Computed values

crystal & symmetry & case & experiment & method & remark & result \\
\hline
Si$_{6}$Ta$_{2}$W & C222 & - & - & PW91 & doubtful: it includes the strain energy of another functional's geometry & E$_{f}$ -0.35 eV atom⁻¹ \\
AlAsGaP & I2$_{1}$2$_{1}$2$_{1}$ & - & - & GW (G₀W₀@PBE) & - & calculated E$_{g}$ 2.03 eV \\
NiPtSi$_{2}$ & Pmc2$_{1}$ & (010)-oriented surface, film thickness 17.6 Å & - & DFT (PBEsol) & - & density of states N(E) averaged over approximately E$_{F}$ ± 0.2 eV 0.438 states/eV per atom \\
Ga$_{2}$STe & - & sheet & - & DFT (r2SCAN) & - & highest Γ-point phonon frequency of the simulation cell 311.9 cm⁻¹ \\
GePt$_{4}$Si & C2/m & neutral vacant Si site, 24-atom cell, μ$_{i}$ = μ$_{i}$(pure element) & - & DFT (r2SCAN) & - & energy of formation 3.10 eV \\
PbBr2 & P63mc & sheet, 3 layers & - & rVV10 & - & energy of cleavage 0.24 J m-2 \\
GeBiSbTe4 & R3m & sheet, 2 layers & - & rev-vdW-DF2 & - & mean nearest-neighbor separation 3.006 Å; vertical distance between the top and bottom atoms 25.12 Å; average interlayer spacing 13.89 Å \\
Au$_{3}$Pt$_{5}$ & I4/mmm & - & - & DFT (PBE) & - & ρ 19.80 g/cc; mean nearest-neighbor separation 2.834 Å; cell parameter a 5.668 Å; length of lattice vector c 8.178 Å; average nearest-neighbor distance around Pt (CN = 12) 2.853 Å; average nearest-neighbor distance around Au (CN = 12) 2.853 Å \\
C$_{4}$MoZr$_{3}$ & R$\bar{3}$m & - & - & PET-OMat-S (machine-learned potential) & - & G$_{H}$ 163.7 GPa; VRH Young's modulus 400.2 GPa; elastic stiffness constant C$_{11}$ 448.7 GPa; elastic stiffness constant C$_{12}$ 128.6 GPa; elastic stiffness constant C$_{13}$ 142.6 GPa; elastic stiffness constant C$_{33}$ 433.9 GPa \\
PTe$_{2}$Ti$_{2}$ & R$\bar{3}$m & sheet, number of layers: 2 & - & PBE+D3(BJ) & - & mean nearest-neighbor separation 2.575 Å; vertical distance between the top and bottom atoms 15.61 Å; average interlayer spacing 9.312 Å \\
GeSiTi$_{2}$ & Pmmm & neutral vacant Ge site, 32-atom cell, μ$_{i}$ = μ$_{i}$(pure element) & - & PET-MAD-S 1.6 (machine-learned potential) & - & energy of formation 1.68 eV \\
BiSbSe$_{3}$ & R3m & sheet, number of layers: 3 & - & hybrid DFT (HSE06) & doubtful & ionization energy 5.48 eV \\
chalcopyrite GeMgP$_{2}$ & - & neutral vacant P site, 32-site supercell & undoped GeMgP2 (sphalerite, F-43m): band gap = 2.0 eV & r2SCAN+D3(BJ) & - & calculated largest spacing between adjacent energy levels near the Fermi level 0.860 eV; calculated highest occupied to lowest unoccupied eigenvalue gap 0.119 eV \\
C$_{2}$HfSi & R3m & (11$\bar{2}$0)-oriented surface, film thickness 4.9 Å & - & DFT (r2SCAN) & - & electron affinity (EA) 3.55 eV \\
AlBr$_{4}$Cs & Pnma & (001)-oriented surface, film thickness 5.1 Å & - & PET-OMAD-S (machine-learned potential) & - & surface energy σ 0.04 J m-2 \\
In$_{5}$Mg & P$\bar{6}$2m & neutral B interstitial, 36-site supercell & - & DFT (PBE) & - & density of states N(E) averaged over approximately E$_{F}$ ± 0.4 eV 0.470 states/eV per atom \\